First-principles data

Calculations on Y on Sn's site in rutile SnO2 in P42/mnm (charge +1, spin 1, about C2v symmetry, nucleus: Sn with 6 O at 2.00 to 2.16 Å, 2.16 Å from the atom with the most spin, mean of 2 alike) with PBEsol on HSE06 geometries (remark: not a gapped ground state in this method; the isotropic part lacks core polarization) yield an isotropic component of the tin-119 hyperfine tensor of 79.1 MHz and a ¹¹⁹Sn dipolar hyperfine coupling T (A∥ = a_iso + 2T) of 1.59 MHz.